When PdPt₅Ta₄ [P4/mmm, tetragonal] (uniaxially strained by +4.5% along [100]) is calculated with r2SCAN, the volume per atom is 16 Å3/atom.